HfO2 in the tetragonal P42/nmc phase with 6.25% magnesium and 12.5% niobium substitution on the cation sublattice, no applied stress, one SQS realization with cell contents Hf26Nb4Mg2O64 | r²SCAN+rVV10 (remark: the tetragonal cell is distorted, and is tetragonal only on average) | effective coordination number of Nb: 5.6 | mean bond length of Nb: 1.992 Å | effective coordination number of Hf: 6.5 | mean bond length of Hf: 2.127 Å | effective coordination number of Mg: 4.9 | mean bond length of Mg: 2.057 Å